GaS (space group #194), starting prototype: wurtzite by PBE+D4 -> V/N 21.2 Å³ per atom
Ba2MgO6Te (space group #225) by DFT-PBEsol -> V/N 13.3 Å³ per atom